Calculations on a neutral Vac$_{\mathrm{Si}}$ center in alpha-cristobalite SiO$_2$ [#92] (periodic cell with 24 atoms) with GGA-PBE yield an average outward movement of the atoms coordinating the defect site of -0.180 Å and a largest atomic shift in the host crystal of 0.503 Å.
With r2SCAN+rVV10, we obtain for Cu3Au-type Au$_3$Pd a mixing energy relative to Au and Pd in the Fm$\bar{3}$m structure of -87.27 meV per atom.
With MACE-MPA-0 (machine-learned potential), we obtain for Al$_8$C$_4$SO$_3$ [#160] (remark: doubtful: it relaxed to a cell whose proportions differ from the given one's by over 8%) an arithmetic mean of the Voigt and Reuss shear moduli of 37.15 GPa, a Hill-averaged Young's modulus of 94.28 GPa, a C11 of 264.9 GPa, a C12 of 131.3 GPa, a C13 of 22.88 GPa and a C33 of 34.69 GPa.
Calculations on Co substituting for Fe (site 3 of 4) in Fe3Ni2 [P4/mmm] (8.33% Co) with LDA yield a D(E) averaged from about 0.4 eV below to about 0.4 eV above E$_F$ of 0.968 states/eV per atom, a near-E$_F$ spin polarization of -15.83 %, a M$_{tot}$ per cell of 32.95 μ_B and a highest spin magnetic moment among all atomic sites of 2.573 μ_B.
With LDA, we obtain for an isolated sheet of NbWN2Cl2 [Cm, #8] (2 ML) a calculated energy gap of 0.0 eV.
With PET-OMAD-S (machine-learned potential), we obtain for the wurtzite InN(11$\bar{2}$0) surface (7.2 Å thick film) a specific surface energy of 1.4 J/m^2.
Calculations on the (11-20) surface of Sn2SiGe3 [P3m1] (8.5 Å film, hydrogen-capped) with PET-OMAD-S (machine-learned potential) yield a surface energy γ relative to the bulk crystal and gas-phase H$_2$ of 0.281 J/m^2.
Calculations on the SnPbSTe(11$\bar{2}$0) surface [#160] (6.5 Å thick film) with GGA-PBE yield a calculated energy gap of 0.3 eV.